Calculations on Si on Y's site next to a vacancy of Y in cubic Y2O3 (Ia-3) (charge -1, spin 1/2, on the Y site with 6 O at a mean 2.28 Å and the Y site with 6 O at a mean 2.28 Å, about C1 symmetry, nucleus: Y with 6 O at 2.20 to 2.55 Å, 2.21 Å from the atom with the most spin) with r2SCAN on HSE06 geometries (remark: this charge is never the stable one; the isotropic part lacks core polarization) yield a ⁸⁹Y Fermi contact coupling a$_{iso}$ of 8.53 MHz and an anisotropic ⁸⁹Y hyperfine parameter b (A∥ = a + 2b) of -0.27 MHz. With ωB97X-D3(BJ), we obtain for the gas-phase protolysis WH2Cp2 + CH3CH(CH3)OH → WH(CH3CH(CH3)O)Cp2 + H2 a distance between the newly bonded W and O atoms in the first product of 2.03 Å, a MBO(W–O) for the new bond in the first product of 0.84, a first product's Hirshfeld charge on tungsten of 0.33 e, a second-product H–H separation for the newly formed bond of 0.76 Å and a MBO of the newly formed H–H bond in the second product of 1.00. With harmonic transition-state theory on rev-vdW-DF2, we obtain for *Ta(NH)I$_4$ → *Ta(HI)NI$_3$ on ε-TaN(10$\bar{1}$1) (N-terminated) (remark: this method missed its lab check on barriers; the path's real top is probably higher; probably too high; only an estimate, as no saddle converged) a log₁₀ of the forward rate constant k$_f$ (s⁻¹) at 200 °C of -1.3, a log₁₀ of the forward rate constant k$_f$ (s⁻¹) at 300 °C of 1.5, a log₁₀ of the forward rate constant k$_f$ (s⁻¹) at 400 °C of 3.5 and a log10(k$_{rev}$/s⁻¹) at 300 °C of 11.1. With PBEsol ΔSCF on HSE06 geometries, we obtain for a Ge atom (bonded to 3 Si at 2.38 to 2.42 Å and 1 Ge at 2.43 Å; 3.8 Å from the defect's centre; 0.7 Å into the Si0.5Ge0.5 from the interface) at a Ge vacancy (charge -1; spin moment 1 μB; 3.5 Å into the Si0.5Ge0.5 from the interface) in a stack of pseudomorphic Si0.5Ge0.5 on Si(001) (remark: atoms' shifts narrowly missed their lab check; one small model of the interface) an initial-state Ge 2p binding energy shift relative to the same atom in the defect-free structure of -0.24 eV and a final-state component of the Ge 2p CLS vs. the same atom in the defect-free cell of -0.06 eV. With ωB97X-D3(BJ), we obtain for the TS of the protolysis Al(C$_2$H$_5$)$_2$(NH$_2$)(g) + NH$_3$(g) → Al(C$_2$H$_5$)(NH$_2$)$_2$(g) + C$_2$H$_6$(g) (singlet path) an abs(ν$_{imag}$) of 1505 cm^-1, a bond length d_Al–H of the additional bond between the two reacting species of 1.80 Å, a MBO of the extra Al–H bond between the two reactants of 0.17 and a sum of Hirshfeld charges on the atoms of the first reactant of -0.04 e. Calculations on the etch step (*Ge)2(*GeCl)SiCl + Cl(g) → (*Ge)(*GeCl)SiCl2 + *Ge• (Cl• breaking the Si-Ge back bond, from the Si side) on Si$_{0.5}$Ge$_{0.5}$(100)(2×1) with one Cl per dimer atom (at a site where one Si atom starts bonded to Cl at 2.04, Ge at 2.38, Ge at 2.39, Ge at 2.46 Å, 1.22 nm² cell) with r2SCAN+rVV10 (remark: a structure isn't fully relaxed; its electronic state is in doubt; one random arrangement of the alloy; without the halogen atom's spin-orbit coupling) yield a ΔE$_{ZPE}$ for the reaction, from isolated reactants to product of 0.02 eV. Calculations on the step Al(C$_2$H$_5$)$_3$I* + Cu* -> Al(C$_2$H$_5$)$_2$I* + Cu(C$_2$H$_5$)* over Al/Cu-terminated η2-CuAl(001), axes b < c < a with harmonic transition-state theory on rev-vdW-DF2 (remark: this method missed its lab check on barriers; the path's real top is probably higher; only an estimate, as no saddle converged) yield a lg(k$_f$/s⁻¹) at 200 °C, site-normalised, unit coverages of 5.0, a lg(k$_f$/s⁻¹) at 300 °C, site-normalised, unit coverages of 6.4, a lg(k$_f$/s⁻¹) at 400 °C, site-normalised, unit coverages of 7.3 and a log10 k$_b$ (s⁻¹ per site, unit coverages) at 300 °C of -1.1. With PBEsol (partly with r2SCAN force constants) + T-matrix and Boltzmann transport, we obtain for a Be atom occupying a Zn lattice site in ZnInGaO$_4$ (R3m) (ordered model, neutral, 1e20 defects/cm³) (remark: the same calculation in r2SCAN missed its lab check; the real, disordered material conducts heat much less well) a mean phonon relaxation rate due to defect scattering at 0.5 THz of 0.023 ns⁻¹, a mean phonon relaxation rate due to defect scattering at 1 THz of 0.32 ns⁻¹, a mean phonon relaxation rate due to defect scattering at 1.5 THz of 1.9 ns⁻¹ and a mean phonon relaxation rate due to defect scattering at 2 THz of 3.0 ns⁻¹. With PBEsol on HSE06 geometries, we obtain for Fe on Ga's site next to Mg on Ga's site in wurtzite GaN (P63mc) (charge 0, spin 2, about Cs symmetry, nucleus: Fe with 4 N at 1.85 to 1.93 Å, part of the defect and with the most spin) an integrated spin magnetization in the atom's Voronoi volume of 3.194 electrons. With HSE, we obtain for an Y atom occupying an Al lattice site adjacent to a N-site vacancy in wurtzite AlN (P6$_3$mc) (charge +2, spin 1/2, about Cs symmetry, nucleus: Y with 4 N at 2.14 to 2.83 Å, part of the defect, 3.16 Å from the atom with the most spin) an integrated spin magnetization in the atom's Voronoi volume of 0.206 electrons, a l = 0 projected spin population in the atom's PAW sphere of 0.018 electrons, a site-projected net spin of p character (PAW sphere) of 0.072 electrons, a d contribution to the site's PAW-sphere spin magnetisation of 0.072 electrons and an atomic f spin population ρ$_f$ (PAW sphere) of 0.002 electrons. With r²SCAN, we obtain for a Ga atom (bonded to 4 O; 3.70 Å from the defect) at an O vacancy (charge 0; the missing O was bonded to 3 Ga; nearest metals Ga at 1.4 Å, Ga at 1.9 Å, Ga at 2.3 Å, In at 3.4 Å and Ga at 3.7 Å) in indium gallium oxide (amorphous, 1 In per 1 Ga) (remark: not checked against measurements; a learned potential made the glass; with the core hole its sign may differ) an initial-state Ga 1s core-level shift (CLS) from the mean Ga binding energy in the defect-free film of -0.16 eV and an initial-state Ga 1s core-level binding energy shift relative to the same atom in the defect-free structure of -0.02 eV. Calculations on an O atom (bonded to 2 In and 1 Ga at 1.90 to 2.17 Å) in amorphous In-Ga-Zn oxide (In:Ga:Zn = 1:2:1) (defect-free, quenched sample 7) with LAK on r2SCAN geometries (remark: such values missed their lab check; a learned potential made the glass) yield a ¹⁷O quadrupole coupling constant (C_Q) of 4.60 MHz. Calculations on a F interstitial defect in 4H-SiC (4H polytype, charge +1, no free-carrier scattering, 1e20 defects/cm³, averaged over directions) with r2SCAN + T-matrix and Boltzmann transport (remark: this method missed its lab check on dopants that give free carriers; the defect's scattering is probably a little low; rough, as an atom is too loosely held to be harmonic) yield a lattice thermal conductivity at 300 K with a boundary scattering length of 20 nm of 27.2 W/(m·K), a lattice thermal conductivity at 300 K with a boundary scattering length of 100 nm of 64.0 W/(m·K) and a lattice thermal conductivity at 300 K with a boundary scattering length of 1000 nm of 130 W/(m·K). Calculations on the reaction TiCpCl3(g) + 7 SiH2I2(g) → TiSi2(s) + CpH(g) + 7/2 SiI4(g) + 3/2 SiCl2(g) + 13/2 H2(g) with CCSD(T) with measured sublimation enthalpies and rev-vdW-DF2's formation energy of the solid yield a Δ$_r$H(298 K) of 2.40 eV. With r2SCAN+rVV10, we obtain for a gain peak (mostly the antisymmetric N-H stretch of NH2 bonded to Hf) in the infrared difference spectrum (after less before, reacting groups only, field normal to the surface, 20 cm-1 line width) of the step O-HfI3* + NH3 → O-HfI2(NH2)* + HI (earlier: HfI4 binds at O-H and loses I as HI) on (101) surface of α-cristobalite SiO$_2$ with 4.9 Q³ silanols/nm² (1.6 nm² cell) (remark: not checked against measurements; the product may have lower forms) a ΔI$_{IR}$ gained per cell (equal-height single line) of 7.3 km/mol. With PBEsol on HSE06 geometries, we obtain for a Cu atom occupying a Ge lattice site in rutile GeO$_2$ (P4$_2$/mnm) (charge 0, spin 3/2, about Cs symmetry, nucleus: O with 2 Ge at 1.84 to 1.86 Å and 1 Cu at 1.93 Å, 1.93 Å from the atom with the most spin) (remark: not a gapped ground state in this method) a ¹⁷O Fermi contact term of -20.5 MHz, an electron–nuclear dipolar coupling constant T for ¹⁷O (A∥ = A$_{iso}$ + 2T) of -7.72 MHz, a ¹⁷O quadrupolar coupling constant C$_Q$ of 7.65 MHz and an integrated spin magnetization in the atom's Voronoi volume of 0.174 electrons.